Q: What does GGA-PBE give for the GaAl4P4As (010) surface [Cm] (film thickness 3.9 Å)?
A: The average nearest-neighbor distance ⟨d_NN⟩ is 2.317 angstrom, the film thickness (nucleus to nucleus) is 2.703 angstrom and the shortest interatomic contact is 2.297 angstrom.

Task: estimate the DFT-LDA result for the sodium ferrite (11-20) surface [R-3m] (film thickness 4.3 Å).
Answer: average nearest-neighbor distance ⟨d_NN⟩ 1.945 angstrom, film thickness (nucleus to nucleus) 3.444 angstrom and shortest interatomic contact 1.801 angstrom

Q: What does GGA-PBE give for the (101) surface of CsMn2P2 [I4/mmm] (3.7 Å film)?
A: The average nearest-neighbor distance ⟨d_NN⟩ is 2.488 angstrom, the film thickness (nucleus to nucleus) is 2.397 angstrom and the shortest interatomic contact is 2.228 angstrom.

Task: estimate the GGA-PBE result for the B2 ruthenium monosilicide (110) surface (film thickness 10.4 Å).
Answer: average nearest-neighbor distance ⟨d_NN⟩ 2.494 angstrom, film thickness (nucleus to nucleus) 8.383 angstrom and shortest interatomic contact 2.446 angstrom

Task: estimate the GGA-PBEsol result for the CdZnSeTe (11-20) surface [P3m1] (film thickness 8.5 Å).
Answer: average nearest-neighbor distance ⟨d_NN⟩ 2.522 angstrom, film thickness (nucleus to nucleus) 7.449 angstrom and shortest interatomic contact 2.396 angstrom

Task: estimate the r²SCAN result for a thin film exposing the (110) face of aluminum arsenide (roughly 12 Å in thickness, outermost As sites occupied by Sb).
Answer: average nearest-neighbor distance ⟨d_NN⟩ 2.463 angstrom, thickness d from the bottommost to the topmost atom 11.07 angstrom and distance from a substituted site to the nearest host atom in the film 2.581 angstrom

Task: estimate the GGA-PBEsol result for the cubic zirconium oxysulfide (001) surface (film thickness 11.4 Å).
Answer: average nearest-neighbor distance ⟨d_NN⟩ 2.176 angstrom, film thickness (nucleus to nucleus) 9.776 angstrom and shortest interatomic contact 1.895 angstrom

Task: estimate the GGA-PBEsol result for a thin film exposing the (10-10) face of TaNbN2 (roughly 10 Å in thickness, outermost N sites occupied by C).
Answer: average nearest-neighbor distance ⟨d_NN⟩ 2.162 angstrom, thickness d from the bottommost to the topmost atom 8.851 angstrom and distance from a substituted site to the nearest host atom in the film 2.095 angstrom

Task: estimate the GGA-PBE result for the NiCo2SiGe (11-20) surface [P-6m2] (film thickness 3.8 Å).
Answer: average nearest-neighbor distance ⟨d_NN⟩ 2.297 angstrom, film thickness (nucleus to nucleus) 2.572 angstrom and shortest interatomic contact 2.273 angstrom

Task: estimate the GGA-PBEsol result for the (10-10) surface of wurtzite MgSe [P63mc] (7.3 Å film).
Answer: average nearest-neighbor distance ⟨d_NN⟩ 2.497 angstrom, film thickness (nucleus to nucleus) 5.370 angstrom and shortest interatomic contact 2.460 angstrom

Task: estimate the GGA-PBE result for the ThCr2Si2-type BaCo2As2 (101) surface [I4/mmm] (film thickness 3.8 Å).
Answer: average nearest-neighbor distance ⟨d_NN⟩ 2.474 angstrom, film thickness (nucleus to nucleus) 2.782 angstrom and shortest interatomic contact 2.269 angstrom

Task: estimate the GGA-PBEsol result for the (010) surface of Sc2InGaN4 [P21/m] (6.3 Å film).
Answer: average nearest-neighbor distance ⟨d_NN⟩ 2.009 angstrom, film thickness (nucleus to nucleus) 5.212 angstrom and shortest interatomic contact 1.881 angstrom

Task: estimate the GGA-PBEsol result for the dhcp cobalt (0001) surface [P63/mmc] (film thickness 4.0 Å).
Answer: average nearest-neighbor distance ⟨d_NN⟩ 2.371 angstrom, film thickness (nucleus to nucleus) 1.897 angstrom and shortest interatomic contact 2.371 angstrom

Q: What does GGA-PBE give for the CGeSi6 (11-20) surface [P3m1] (film thickness 5.5 Å)?
A: The average nearest-neighbor distance ⟨d_NN⟩ is 2.186 angstrom, the film thickness (nucleus to nucleus) is 4.547 angstrom and the shortest interatomic contact is 1.691 angstrom.

Task: estimate the GGA-PBEsol result for the γ-TaNO (100) surface (film thickness 12.4 Å).
Answer: average nearest-neighbor distance ⟨d_NN⟩ 1.929 angstrom, film thickness (nucleus to nucleus) 10.87 angstrom and shortest interatomic contact 1.885 angstrom

Task: estimate the GGA-PBEsol result for the (100) surface of InAl4P3As2 [Imm2] (6.0 Å film).
Answer: average nearest-neighbor distance ⟨d_NN⟩ 2.397 angstrom, film thickness (nucleus to nucleus) 4.735 angstrom and shortest interatomic contact 2.350 angstrom

Q: What does GGA-PBEsol give for the Li4AuCuSb2 (11-20) surface [R3m] (film thickness 6.8 Å)?
A: The average nearest-neighbor distance ⟨d_NN⟩ is 2.602 angstrom, the film thickness (nucleus to nucleus) is 5.115 angstrom and the shortest interatomic contact is 2.442 angstrom.

Q: What does GGA-PBE give for the TiWC (11-20) surface [P3m1] (film thickness 4.5 Å)?
A: The average nearest-neighbor distance ⟨d_NN⟩ is 2.048 angstrom, the film thickness (nucleus to nucleus) is 3.036 angstrom and the shortest interatomic contact is 2.021 angstrom.

Task: estimate the GGA-PBE result for the θ-alumina (001) surface [C2/m] (film thickness 11.0 Å).
Answer: average nearest-neighbor distance ⟨d_NN⟩ 1.781 angstrom, film thickness (nucleus to nucleus) 9.953 angstrom and shortest interatomic contact 1.719 angstrom

Task: estimate the GGA-PBEsol result for the Zn2Al3 (010) surface [Immm] (film thickness 21.3 Å).
Answer: average nearest-neighbor distance ⟨d_NN⟩ 2.763 angstrom, film thickness (nucleus to nucleus) 19.64 angstrom and shortest interatomic contact 2.734 angstrom

Task: estimate the r²SCAN result for the AlB2N3 (010) surface [Cc] (film thickness 12.1 Å).
Answer: average nearest-neighbor distance ⟨d_NN⟩ 1.507 angstrom, film thickness (nucleus to nucleus) 10.27 angstrom and shortest interatomic contact 1.423 angstrom

Task: estimate the GGA-PBE result for hafnium germanate [F-43m] (remark: doubtful).
Answer: average nearest-neighbor distance ⟨d_NN⟩ 1.782 angstrom and average distance from Ge to its 4 nearest neighbors 1.751 angstrom

Task: estimate the GGA-PBEsol result for the orthorhombic iron ditelluride (010) surface (film thickness 18.5 Å) (remark: doubtful).
Answer: average nearest-neighbor distance ⟨d_NN⟩ 2.483 angstrom, film thickness (nucleus to nucleus) 17.34 angstrom and shortest interatomic contact 2.389 angstrom

Q: What does GGA-PBEsol give for the In2AlSb3 (11-20) surface [P3m1] (film thickness 6.8 Å)?
A: The average nearest-neighbor distance ⟨d_NN⟩ is 2.738 angstrom, the film thickness (nucleus to nucleus) is 5.203 angstrom and the shortest interatomic contact is 2.639 angstrom.

Task: estimate the DFT-LDA result for the (110) surface of PtNiSi2 [P4mm] (6.9 Å film).
Answer: average nearest-neighbor distance ⟨d_NN⟩ 2.338 angstrom, film thickness (nucleus to nucleus) 4.722 angstrom and shortest interatomic contact 2.285 angstrom

Q: What does rev-vdW-DF2 give for a sheet of GeC [P-6m2] (2 layers)?
A: The average nearest-neighbor distance ⟨d_NN⟩ is 1.866 angstrom, the thickness d from the bottommost to the topmost atom is 3.542 angstrom and the mean interlayer d-spacing is 3.536 angstrom.

Task: estimate the GGA-PBEsol result for the (110) surface of Pd [Fm-3m] (11.0 Å film).
Answer: average nearest-neighbor distance ⟨d_NN⟩ 2.682 angstrom, film thickness (nucleus to nucleus) 9.414 angstrom and shortest interatomic contact 2.661 angstrom

Q: What does GGA-PBEsol give for the Pb5Se4Te (100) surface [C2/m] (film thickness 18.9 Å)?
A: The average nearest-neighbor distance ⟨d_NN⟩ is 2.940 angstrom, the film thickness (nucleus to nucleus) is 17.47 angstrom and the shortest interatomic contact is 2.795 angstrom.

Q: What does GGA-PBE give for the (100) surface of GeSc2Se2Te2 [Imm2] (5.7 Å film)?
A: The average nearest-neighbor distance ⟨d_NN⟩ is 2.632 angstrom, the film thickness (nucleus to nucleus) is 4.106 angstrom and the shortest interatomic contact is 2.536 angstrom.

Task: estimate the GGA-PBEsol result for the (001) surface of RuCoGeSi [P21] (14.1 Å film).
Answer: average nearest-neighbor distance ⟨d_NN⟩ 2.346 angstrom, film thickness (nucleus to nucleus) 13.23 angstrom and shortest interatomic contact 2.256 angstrom

Task: estimate the GGA-PBEsol result for the zirconia (101) surface [P42/nmc] (film thickness 5.9 Å).
Answer: average nearest-neighbor distance ⟨d_NN⟩ 2.086 angstrom, film thickness (nucleus to nucleus) 4.491 angstrom and shortest interatomic contact 2.053 angstrom

Q: What does GGA-PBEsol give for a thin film exposing the (0001) face of Ni2In3 (roughly 11 Å in thickness, outermost In sites occupied by Al)?
A: The average nearest-neighbor distance ⟨d_NN⟩ is 2.511 angstrom, the thickness d from the bottommost to the topmost atom is 8.403 angstrom and the distance from a substituted site to the nearest host atom in the film is 2.380 angstrom.